rev-vdW-DF2//r²SCAN+rVV10 predicts that dicarbonyl(cyclopentadienyl)cobalt adsorbed on a full inhibitor layer of bis(dimethylamino)dimethylsilane (bound by SiMe2(NMe2)2 + H* → SiC4H12N* + C2H7N; 2.1 per nm²) on amorphous SiO2 with 4.1 OH per nm² (1.45 nm² cell) (remark: not checked against measurements; one patch of a glass that a learned potential made; the slab has a lower form) has a molecular adsorption energy (negative if bound) of -0.60 eV.

transition-state theory on r²SCAN+rVV10 gives the reaction Ru(EtCp)(NC4H4) → C11H12NRu* + H* (by C-H scission, on the surface's metal atoms; Ru(EtCp)(NC4H4) = (ethylcyclopentadienyl)(pyrrolyl)ruthenium) at a full inhibitor layer of butanethiol (bound by BuSH → C4H9S* + ½ H2; 5.6 per nm²), less one molecule per cell, on pristine (100) surface of TiN (cell footprint 1.78 nm², gas pressure set to 10 Pa) (remark: not checked against measurements; from a constrained structure, not a true saddle; the reference layer relaxed to a lower form; with estimated vibrations) a Arrhenius activation energy of the reaction from the adsorbed state (250 °C) of 4.43 eV, a log10 of the prefactor of the reaction from the adsorbed state in s⁻¹ (250 °C) of 13.1, a log10 of the rate constant of the reaction from the adsorbed state in s⁻¹ (250 °C) of -29.6 and a log10 of the reaction probability per collision (250 °C) of -43.2.

transition-state theory on r²SCAN+rVV10 gives the reaction [C6H5N]H* + Mo(NtBu)2(NMe2)2 → [C6H5N]Mo(NtBu)2(NMe2)* + HNMe2 (Mo(NtBu)2(NMe2)2 = bis(tert-butylimido)bis(dimethylamido)molybdenum) at a full inhibitor layer of aniline (bound by aniline → C6H6N* + ½ H2; 2.7 per nm²), less one molecule per cell, on clean W(110) (cell footprint 1.48 nm², gas pressure set to 10 Pa) (remark: not checked against measurements; with estimated vibrations) a log10 of the net rate per site in s⁻¹, ignoring competing reactions (150 °C) of -0.3, a log10 of the net rate per site in s⁻¹, ignoring competing reactions (250 °C) of -1.5 and a log10 of the net rate per site in s⁻¹, ignoring competing reactions (350 °C) of -2.3.

r²SCAN+rVV10 gives the reaction Ru(PhEt)(Et-chd) → C16H21Ru* + H* (by C-H scission, with further changes of bonds; Ru(PhEt)(Et-chd) = (1-ethyl-1,4-cyclohexadiene)(ethylbenzene)ruthenium) on bare TiSi2(001) in the C54 phase (1.57 nm² periodic slab model) (remark: crowded by its periodic images; other bonds change too; the slab has a lower form) a C-H distance at the transition state (a bond that the reaction breaks) of 1.51 Å, a lower bound on the transition state's imaginary frequency of 805 cm-1 and a zero-point correction to the transition-state energy (relative to the separated reactants) of -0.21 eV.

optB88-vdW//r²SCAN+rVV10 predicts that the reaction Ru(chd)(CO)3 → Ru(CO)3* + chd* (Ru(chd)(CO)3 = tricarbonyl(1,3-cyclohexadiene)ruthenium) at a full inhibitor layer of 3-hexyne (bound by hexyne → C6H9* + ½ H2; 2.7 per nm²), less one molecule per cell, on clean Cu(111) (1.48 nm² periodic slab model) (remark: not checked against measurements; the inhibitors move aside, over an unknown barrier) has a reaction energy (from the separated reactants to the adsorbed products) of -1.00 eV.

transition-state theory on optB88-vdW//r²SCAN+rVV10 predicts that GaCl3 adsorbed on a full inhibitor layer of aniline (bound by aniline + OH* → C6H6N* + H2O; 4.2 per nm²) on amorphous HfO2 with 6.7 OH per nm² (1.19 nm² cell) (remark: not checked against measurements; one patch of a glass that a learned potential made; with estimated vibrations) has a Arrhenius activation energy of molecular desorption (250 °C) of 1.02 eV, a log10 of the rate constant of molecular desorption in s⁻¹ (150 °C) of 6.0, a log10 of the rate constant of molecular desorption in s⁻¹ (250 °C) of 8.3 and a log10 of the rate constant of molecular desorption in s⁻¹ (350 °C) of 9.9.

RPBE//r²SCAN+rVV10 gives the reaction C2H3O2* → CH3* + CO2 at a full inhibitor layer of acetic acid (bound by AcOH → C2H3O2* + ½ H2; 5.2 per nm²) on distorted cubic TaN(100), bare (1.54 nm² periodic slab model) (remark: r2SCAN+rVV10 missed its lab check on layers' densities and losses; the ideal slab's distortion is peculiar to this cell) a reaction energy (to the adsorbed products) of 2.09 eV.

transition-state theory on rev-vdW-DF2//r²SCAN+rVV10 gives the reaction HfCl4 → HfCl3* + Cl* at a full inhibitor layer of acetone (bound by acetone → C3H5O* + ½ H2; 4.4 per nm²) on clean Ru(0001) (cell footprint 1.57 nm², gas pressure set to 10 Pa) (remark: not checked against measurements; from a constrained structure, not a true saddle; the inhibitors move aside, over an unknown barrier; the product can fall back, so it assumes a further step that takes 1 s; the top may be a constrained point on the way into the layer; with estimated vibrations) a log10 of the net rate per site in s⁻¹, ignoring competing reactions (150 °C) of -1.6, a log10 of the net rate per site in s⁻¹, ignoring competing reactions (250 °C) of -3.8 and a log10 of the net rate per site in s⁻¹, ignoring competing reactions (350 °C) of -5.3.

HSE06-D3(BJ)//r²SCAN+rVV10 predicts that the reaction O-H* + HfCp(NMe2)3 → O-Hf(C5H5)(NMe2)2* + HNMe2 (HfCp(NMe2)3 = (cyclopentadienyl)tris(dimethylamido)hafnium) on wurtzite-phase ZnO(0001) hydroxylated to a coverage of 5.6 bridge-bonded OH per nm² (1.08 nm² periodic slab model) (remark: r2SCAN+rVV10 missed its lab check on barriers; a lower path may exist; a lower, reacted state exists; includes a rearrangement of the surface; other bonds change too; the adsorbed molecule has a nearly broken bond; the polar slab has an unscreened field) has an activation barrier (from the adsorbed state) of 0.14 eV.

r²SCAN+rVV10 predicts that the reaction Si-H* + MoO2(acac)2 → Si-MoO2(acac)* + Hacac (MoO2(acac)2 = bis(acetylacetonato)dioxomolybdenum) on Si(100)-(2×1) with H-Si-Si-H surface dimers (one H per dimer atom) (2.36 nm² periodic slab model) (remark: not checked against measurements) has a reaction energy (from the separated reactants to the adsorbed products) of 0.41 eV, a reaction energy (from the separated reactants to the separated products) of 1.10 eV and a desorption energy of the gaseous product of 0.69 eV.

transition-state theory on optB88-vdW//r²SCAN+rVV10 predicts that WOCl4 adsorbed on a full inhibitor layer of (dimethylamino)trimethylsilane (bound by SiMe3(NMe2) + H* → SiC3H9* + C2H7N; 2.7 per nm²), less one molecule per cell, on amorphous Al2O3 surface with an OH density of 7.2 nm⁻² (cell footprint 1.11 nm², gas pressure set to 10 Pa) (remark: not checked against measurements; one patch of a glass that a learned potential made; the adsorbed precursor has a lower state, perhaps behind a barrier; the slab has a lower form; with estimated vibrations) has a log10 of the equilibrium fractional coverage by the intact molecule, ignoring reactions (400 °C) of -2.9.

transition-state theory on r²SCAN+rVV10 predicts that the reaction C5H7O2* + H2O → Hacac + OH* at a full inhibitor layer of acetylacetone (enol) (bound by Hacac → C5H7O2* + ½ H2; 2.7 per nm²) on clean Co(0001) (cell footprint 1.47 nm², gas pressure set to 10 Pa) (remark: this method missed its lab check on layers' densities and losses; a higher saddle may lie on the way; the loss may only thin the layer) has a log10 of the net rate per site in s⁻¹, ignoring competing reactions (150 °C) of -3.9, a log10 of the net rate per site in s⁻¹, ignoring competing reactions (250 °C) of -3.0, a log10 of the net rate per site in s⁻¹, ignoring competing reactions (350 °C) of -2.4 and a log10 of the net rate per site in s⁻¹, ignoring competing reactions (450 °C) of -1.9.

HSE06-D3(BJ)//r²SCAN+rVV10 predicts that the reaction O-H* + MoCl5 → O-MoCl4* + HCl at a full inhibitor layer of acetic acid (bound by AcOH + OH* → C2H3O2* + H2O; 4.1 per nm²), less one molecule per cell, on a-MoO3 with 4.1 OH/nm² (Mo native oxide model) (1.46 nm² periodic slab model) (remark: not checked against measurements; a structure isn't fully relaxed; one patch of a glass that a learned potential made; the reference layer relaxed to a lower form) has a reaction energy (from the separated reactants to the separated products) of -0.12 eV.

optB88-vdW//r²SCAN+rVV10 predicts that tetrakis(dimethylamido)hafnium adsorbed on a full inhibitor layer of aniline (bound by aniline + OH* → C6H6N* + H2O; 3.3 per nm²), less one molecule per cell, on hexagonal-phase La2O3(0001) hydroxylated to 10.0 OH groups/nm² (1.20 nm² periodic slab model) (remark: not checked against measurements; the slab has a lower form; the surface has many forms, and lower ones may exist) has a molecular adsorption energy (negative if bound) of -1.15 eV.

transition-state theory on r²SCAN+rVV10 gives the reaction Ru(dmbd)(CO)3 → Ru(dmbd)(CO)2* + CO* (Ru(dmbd)(CO)3 = tricarbonyl(2,3-dimethylbutadiene)ruthenium) on bare Pnma-NiSi(010) (b < a, c) (cell footprint 1.13 nm², gas pressure set to 10 Pa) (remark: this method missed its lab check on sticking probabilities; a lower, reacted state exists; includes a rearrangement of the surface; the product can fall back, so it assumes a further step that takes 1 s; the slab has a lower form) a log10 of the net rate per site in s⁻¹, ignoring competing reactions (150 °C) of 4.1, a log10 of the net rate per site in s⁻¹, ignoring competing reactions (250 °C) of 4.0, a log10 of the net rate per site in s⁻¹, ignoring competing reactions (350 °C) of 3.7 and a log10 of the net rate per site in s⁻¹, ignoring competing reactions (450 °C) of 1.5.

transition-state theory on rev-vdW-DF2//r²SCAN+rVV10 gives the reaction Si-H* + Hf(OtBu)4 → Si-Hf(OtBu)3* + tBuOH (Hf(OtBu)4 = tetrakis(tert-butoxo)hafnium) on fully H-covered 4H-SiC(0001) with one adatom on each top Si site (cell footprint 1.56 nm², gas pressure set to 10 Pa) (remark: this method missed its lab check on sticking probabilities; from a constrained structure, not a true saddle; on the hexagonally stacked one of this polytype's two terraces; with estimated vibrations) a log10 of the net rate per site in s⁻¹, ignoring competing reactions (150 °C) of -26.0, a log10 of the net rate per site in s⁻¹, ignoring competing reactions (250 °C) of -22.3, a log10 of the net rate per site in s⁻¹, ignoring competing reactions (350 °C) of -19.7 and a log10 of the net rate per site in s⁻¹, ignoring competing reactions (450 °C) of -17.8.

r²SCAN+rVV10 gives the reaction [C4H9S]* + MoCl5 → Cl* + [C4H9S]MoCl4 at a full inhibitor layer of butanethiol (bound by BuSH → C4H9S* + ½ H2; 5.0 per nm²) on (2×1) oxygen-covered Mo(110) surface (½ ML in threefold sites) (1.82 nm² periodic slab model) (remark: not checked against measurements; an unconfirmed saddle; the adsorbed precursor is ionized, so this holds only at about one per cell) an activation barrier (from the adsorbed state) of 1.28 eV.

r²SCAN+rVV10 predicts that H2O adsorbed on a full inhibitor layer of bis(dimethylamino)dimethylsilane (bound by SiMe2(NMe2)2 → SiC6H17N2* + ½ H2; 1.2 per nm²) on bare Pt(111) (1.67 nm² cell) has a change in the cell's dipole moment on adsorption (positive if its positive end points outward) of -0.19 e Å, a change in work function on adsorption of 0.20 eV, a zero-point correction to the adsorption energy of 0.04 eV and a harmonic entropy of adsorption (250 °C, 1 bar) of -107 J/(mol K).